Computed values

- HCOOH* decomposition to CHOH* and O* on the (321) face of molybdenum carrying 1.8 acetylacetonate groups per square nanometer, 1.67 nm² cell, acac: acetylacetonate: harmonic transition-state theory on r²SCAN+rVV10//rev-vdW-DF2 (remark: the same calculation in rev-vdW-DF2 missed its lab check on clean surfaces' barriers; the layer has a lower arrangement that the search missed) log10 of the forward rate constant in s⁻¹ at 200 °C 6.6, log10 of the forward rate constant in s⁻¹ at 300 °C 7.7, log10 of the forward rate constant in s⁻¹ at 400 °C 8.5, log₁₀(k_−1/s⁻¹), reverse step, per site with θ = 1 for each reacting adsorbate, T = 300 °C -3.1
- the reaction Al(CH3CH(CH2)CH3)(dmap)* → Al(CH3CH(CH2)CH3)* + dmap* on Al/Cu-terminated θ-CuAl2(101), dmap: 1-dimethylamino-2-propoxide: harmonic transition-state theory on optB88-vdW//rev-vdW-DF2 (remark: the same calculation in rev-vdW-DF2 missed its lab check on barriers) log10 of the forward rate constant in s⁻¹ at 200 °C -0.3, log10 of the forward rate constant in s⁻¹ at 300 °C 2.2, log10 of the forward rate constant in s⁻¹ at 400 °C 3.9, log₁₀(k_−1/s⁻¹), reverse step, per site with θ = 1 for each reacting adsorbate, T = 300 °C 5.8
- reaction Mo(C6H6)2* → Mo(cyclo[CCHCHCHCHCH])(C6H6)* + H* on Si-terminated tetragonal MoSi2(112) precovered with 4.8 H per nm², 1.65 nm² cell: harmonic transition-state theory on rev-vdW-DF2 (remark: this method missed its lab check on clean surfaces' barriers; the surface itself rearranges; may be too fast, as any rise to the separated fragments isn't counted) log10 of the forward rate constant in s⁻¹ at 200 °C 0.8, log10 of the forward rate constant in s⁻¹ at 300 °C 2.7, log10 of the forward rate constant in s⁻¹ at 400 °C 4.1
- loss of one O atom from adsorbed O3 to the Rh(211) surface, leaving O2* and O*, at a CH2CHCH2 precoverage of 2.8 per nm², 1.07 nm² cell: harmonic transition-state theory on RPBE//rev-vdW-DF2 (remark: an adsorbed state may be short-lived; it may split as it lands; the layer rearranges into a higher form than its reference, and a lower one may exist; no saddle, as the path falls straight to the products) log10 of the forward rate constant in s⁻¹ at 200 °C 12.2, log10 of the forward rate constant in s⁻¹ at 300 °C 12.3, log10 of the forward rate constant in s⁻¹ at 400 °C 12.4
- the reaction CH2CHCH2* → CH2CCH2* + H* on Pt(111): harmonic transition-state theory on RPBE//rev-vdW-DF2 log10 of the forward rate constant in s⁻¹ at 200 °C 5.0, log10 of the forward rate constant in s⁻¹ at 300 °C 6.5, log10 of the forward rate constant in s⁻¹ at 400 °C 7.5, log₁₀(k_−1/s⁻¹), reverse step, per site with θ = 1 for each reacting adsorbate, T = 300 °C 7.7
- reaction acac* → CH3C(O)CHC(CH2)O* + H* on Al/Cu-terminated η2-CuAl(001) (axes b < c < a), acac: acetylacetonate: harmonic transition-state theory on rev-vdW-DF2 (remark: this method missed its lab check on barriers) log10 of the forward rate constant in s⁻¹ at 200 °C 5.1, log10 of the forward rate constant in s⁻¹ at 300 °C 6.2, log10 of the forward rate constant in s⁻¹ at 400 °C 6.9, log₁₀(k_−1/s⁻¹), reverse step, per site with θ = 1 for each reacting adsorbate, T = 300 °C 2.8
- reaction Mo((CH3)3CN)2* → Mo(CH3C(CH2)(CH3)N)((CH3)3CN)* + H* on Si-terminated Mo5Si3(110): harmonic transition-state theory on RPBE//rev-vdW-DF2 log10 of the forward rate constant in s⁻¹ at 200 °C 0.5, log10 of the forward rate constant in s⁻¹ at 300 °C 2.6, log10 of the forward rate constant in s⁻¹ at 400 °C 4.2, log₁₀(k_−1/s⁻¹), reverse step, per site with θ = 1 for each reacting adsorbate, T = 300 °C -3.1
- the reaction Ir(CH2CHCHCH2)(Cp)* + H* → Ir(CH2CHCHCH2)* + CpH* on Ir(100): harmonic transition-state theory on r²SCAN+rVV10//rev-vdW-DF2 (remark: the same calculation in rev-vdW-DF2 missed its lab check on barriers; the path may rise further; only an estimate, as no saddle converged) log10 of the forward rate constant in s⁻¹ at 200 °C, per site at unit coverages 3.6, log10 of the forward rate constant in s⁻¹ at 300 °C, per site at unit coverages 5.2, log10 of the forward rate constant in s⁻¹ at 400 °C, per site at unit coverages 6.2, log₁₀(k_−1/s⁻¹), reverse step, per site with θ = 1 for each reacting adsorbate, T = 300 °C -25.7
- Al(CH3)Cl2(ads) → AlCl2(ads) + CH3(ads) on Co(0001): harmonic transition-state theory on r²SCAN+rVV10//rev-vdW-DF2 (remark: the same calculation in rev-vdW-DF2 missed its lab check on barriers; a bond is so stretched that an adsorbate may be little more than its pieces; the barrier may be far too high, as the path may not begin at the reactant's lowest pose; no saddle, as the path falls straight to the products) log10 of the forward rate constant in s⁻¹ at 200 °C 8.3, log10 of the forward rate constant in s⁻¹ at 300 °C 8.9, log10 of the forward rate constant in s⁻¹ at 400 °C 9.3
- the reaction Hf(CH3)2* → Hf(CH2)(CH3)* + H* on Si-terminated HfSi(210) (axes b < c < a): harmonic transition-state theory on rev-vdW-DF2 (remark: this method missed its lab check on barriers) log10 of the forward rate constant in s⁻¹ at 200 °C 3.3, log10 of the forward rate constant in s⁻¹ at 300 °C 5.0, log10 of the forward rate constant in s⁻¹ at 400 °C 6.2, log₁₀(k_−1/s⁻¹), reverse step, per site with θ = 1 for each reacting adsorbate, T = 300 °C 7.8
- SiH4* + F* → SiH3* + HF* at the Si-terminated (10-12) facet of TaSi2 with 15.7 F per nm² already preadsorbed, 1.53 nm² cell: harmonic transition-state theory on optB88-vdW//rev-vdW-DF2 (remark: the same calculation in rev-vdW-DF2 missed its lab check on clean surfaces' barriers; the surface itself rearranges; the layer rearranges into a lower form than its reference; an adsorbed state may be short-lived; it may split as it lands; the layer rearranges into a higher form than its reference, and a lower one may exist; the layer has a lower arrangement that the search missed; the search may have missed a lower arrangement of the layer; may include a further rebuilding of the surface; a lower path, on which other bonds change too, may exist) log10 of the forward rate constant in s⁻¹ at 200 °C, per site at unit coverages -21.5, log10 of the forward rate constant in s⁻¹ at 300 °C, per site at unit coverages -15.8, log10 of the forward rate constant in s⁻¹ at 400 °C, per site at unit coverages -11.7
- reaction TiCl4* → TiCl3* + Cl* on Al-terminated γ-TiAl(110) precovered with 8.8 H per nm², 1.37 nm² cell: harmonic transition-state theory on r²SCAN+rVV10//rev-vdW-DF2 (remark: the same calculation in rev-vdW-DF2 missed its lab check on clean surfaces' barriers; the energy of spin polarization is rev-vdW-DF2's; the slab's lower magnetic state isn't used; may be too fast, as any rise to the separated fragments isn't counted) log10 of the forward rate constant in s⁻¹ at 200 °C 7.7, log10 of the forward rate constant in s⁻¹ at 300 °C 8.7, log10 of the forward rate constant in s⁻¹ at 400 °C 9.3, base-10 logarithm of the reaction probability per incident gas molecule at 300 °C, if not blocked by the layer 0.0
- reaction Mo(CH3NCH2)(N(CH3)2)* → Mo(N(CH3)2)* + CH3NCH2* on Si-terminated Mo3Si(110) precovered with 14.8 Si per nm², 1.35 nm² cell: harmonic transition-state theory on r²SCAN+rVV10//rev-vdW-DF2 (remark: the same calculation in rev-vdW-DF2 missed its lab check on clean surfaces' barriers; the surface itself rearranges; the layer has a lower arrangement that the search missed; the saddle has no imaginary mode on a rigid slab) log10 of the forward rate constant in s⁻¹ at 200 °C 6.8, log10 of the forward rate constant in s⁻¹ at 300 °C 7.9, log10 of the forward rate constant in s⁻¹ at 400 °C 8.7, log₁₀(k_−1/s⁻¹), reverse step, per site with θ = 1 for each reacting adsorbate, T = 300 °C 0.8
- reaction Ru(chd)(CO)2* → Ru(CO)2* + chd* on Al/Ru-terminated RuAl(110), chd: 1,3-cyclohexadiene: harmonic transition-state theory on optB88-vdW//rev-vdW-DF2 (remark: the same calculation in rev-vdW-DF2 missed its lab check on barriers; DFT didn't follow the whole path) log10 of the forward rate constant in s⁻¹ at 200 °C 1.8, log10 of the forward rate constant in s⁻¹ at 300 °C 3.8, log10 of the forward rate constant in s⁻¹ at 400 °C 5.3, log₁₀(k_−1/s⁻¹), reverse step, per site with θ = 1 for each reacting adsorbate, T = 300 °C 5.9
- decomposition of CH3CCH3* into CH3CCH2* and H* over Ni/Si-terminated NiSi(010) (lattice constants ordered b < a < c): harmonic transition-state theory on r²SCAN+rVV10//rev-vdW-DF2 (remark: the same calculation in rev-vdW-DF2 missed its lab check on barriers; the barrier may be too low, as DFT didn't follow the whole path) log10 of the forward rate constant in s⁻¹ at 200 °C 3.9, log10 of the forward rate constant in s⁻¹ at 300 °C 5.4, log10 of the forward rate constant in s⁻¹ at 400 °C 6.5, log₁₀(k_−1/s⁻¹), reverse step, per site with θ = 1 for each reacting adsorbate, T = 300 °C 3.8
- *NH3 + *O → *NH2 + *OH on the mixed Si/Ti-terminated Ti5Si3(0001) surface: harmonic transition-state theory on optB88-vdW//rev-vdW-DF2 (remark: the same calculation in rev-vdW-DF2 missed its lab check on barriers; the program warned about an electronic state; an adsorbed atom has sunk below the surface) log10 of the forward rate constant in s⁻¹ at 200 °C, per site at unit coverages -7.5, log10 of the forward rate constant in s⁻¹ at 300 °C, per site at unit coverages -4.0, log10 of the forward rate constant in s⁻¹ at 400 °C, per site at unit coverages -1.5
- Si2H6* → SiH3SiH2* + H* on Si-terminated NiSi2(111) with 15.6 Si/nm² preadsorbed, 1.15 nm² cell: harmonic transition-state theory on rev-vdW-DF2 (remark: this method missed its lab check on clean surfaces' barriers) log10 of the forward rate constant in s⁻¹ at 200 °C 5.5, log10 of the forward rate constant in s⁻¹ at 300 °C 6.6, log10 of the forward rate constant in s⁻¹ at 400 °C 7.5, log10 of the reaction probability per gas-surface collision at 300 °C -5.9
- reaction Ru(cymene)(chd)* → Ru(cyclo[C(CH(CH2)(CH3))CHCHC(CH3)CHCH])(chd)* + H* on Ru(10-15) precovered with 5.9 O per nm², 1.69 nm² cell, chd: 1,3-cyclohexadiene, cymene: p-cymene: harmonic transition-state theory on r²SCAN+rVV10//rev-vdW-DF2 (remark: the same calculation in rev-vdW-DF2 missed its lab check on clean surfaces' barriers; the layer rearranges into a higher form than its reference, and a lower one may exist; an adsorbate's ring lies on the surface, and has nearly left its metal; an adsorbed state may be short-lived; it may split as it lands; the search may have missed a lower arrangement of the layer; may be too fast, as any rise to the separated fragments isn't counted) log10 of the forward rate constant in s⁻¹ at 200 °C 7.5, log10 of the forward rate constant in s⁻¹ at 300 °C 8.3, log10 of the forward rate constant in s⁻¹ at 400 °C 8.9
- reaction Ti(CH3)2Cp2* → Ti(CH3)2(Cp)* + (Cp)* on N/Ti-terminated TiN(100): harmonic transition-state theory on r²SCAN+rVV10//rev-vdW-DF2 (remark: the same calculation in rev-vdW-DF2 missed its lab check on barriers; DFT didn't follow the whole path) log10 of the forward rate constant in s⁻¹ at 200 °C 1.2, log10 of the forward rate constant in s⁻¹ at 300 °C 3.2, log10 of the forward rate constant in s⁻¹ at 400 °C 4.6, log₁₀(k_−1/s⁻¹), reverse step, per site with θ = 1 for each reacting adsorbate, T = 300 °C -9.0, log10 of the reaction probability per gas-surface collision at 300 °C -5.0
- IrF6* → IrF5* + F* on Al/Ir-terminated IrAl(110) with 2.9 preadsorbed CH3CH(CH2)CH3 per nm², 1.02 nm² cell: harmonic transition-state theory on r²SCAN+rVV10//rev-vdW-DF2 (remark: the same calculation in rev-vdW-DF2 missed its lab check on clean surfaces' barriers; may be too fast, as any rise to the separated fragments isn't counted) log10 of the forward rate constant in s⁻¹ at 200 °C 11.0, log10 of the forward rate constant in s⁻¹ at 300 °C 11.3, log10 of the forward rate constant in s⁻¹ at 400 °C 11.6
- reaction SiH3CH3* → CH3* + SiH3* on Si-terminated CoSi2(111) precovered with 1.3 iPr-amd per nm², 1.49 nm² cell, iPr-amd: N,N'-diisopropylacetamidinate: harmonic transition-state theory on r²SCAN+rVV10//rev-vdW-DF2 (remark: the same calculation in rev-vdW-DF2 missed its lab check on clean surfaces' barriers) log10 of the forward rate constant in s⁻¹ at 200 °C -7.1, log10 of the forward rate constant in s⁻¹ at 300 °C -4.1, log10 of the forward rate constant in s⁻¹ at 400 °C -1.9, log₁₀(k_−1/s⁻¹), reverse step, per site with θ = 1 for each reacting adsorbate, T = 300 °C -9.1, base-10 logarithm of the reaction probability per incident gas molecule at 300 °C, if not blocked by the layer -16.7
- reaction Al(CH3CH(CH2)CH3)3Cl* + NiCl* → Al(CH3CH(CH2)CH3)2Cl* + Ni(CH3CH(CH2)CH3)Cl* on Al-terminated NiAl(100): harmonic transition-state theory on optB88-vdW//rev-vdW-DF2 (remark: the same calculation in rev-vdW-DF2 missed its lab check on barriers) log10 of the forward rate constant in s⁻¹ at 200 °C, per site at unit coverages 4.2, log10 of the forward rate constant in s⁻¹ at 300 °C, per site at unit coverages 5.8, log10 of the forward rate constant in s⁻¹ at 400 °C, per site at unit coverages 6.8, log₁₀(k_−1/s⁻¹), reverse step, per site with θ = 1 for each reacting adsorbate, T = 300 °C -1.9
- reaction Hf(HCl)Cp2(NH)Cl* → HfCp2(NH)Cl* + HCl* on Hf/N-terminated HfN(100): harmonic transition-state theory on RPBE//rev-vdW-DF2 (remark: an adsorbate's ring lies on the surface, and has nearly left its metal; the barrier may be far too high, as the path may not begin at the reactant's lowest pose; a reactant or product has no intact minimum) log10 of the forward rate constant in s⁻¹ at 200 °C 6.1, log10 of the forward rate constant in s⁻¹ at 300 °C 7.4, log10 of the forward rate constant in s⁻¹ at 400 °C 8.4
- SiH3CH3* → SiH2CH3* + H* on Co/Si-terminated CoSi(100) with 6.8 preadsorbed CH3 per nm², 1.17 nm² cell: harmonic transition-state theory on optB88-vdW//rev-vdW-DF2 (remark: the same calculation in rev-vdW-DF2 missed its lab check on clean surfaces' barriers; the layer rearranges into a higher form than its reference, and a lower one may exist) log10 of the forward rate constant in s⁻¹ at 200 °C 12.0, log10 of the forward rate constant in s⁻¹ at 300 °C 12.4, log10 of the forward rate constant in s⁻¹ at 400 °C 12.6, log₁₀(k_−1/s⁻¹), reverse step, per site with θ = 1 for each reacting adsorbate, T = 300 °C 11.1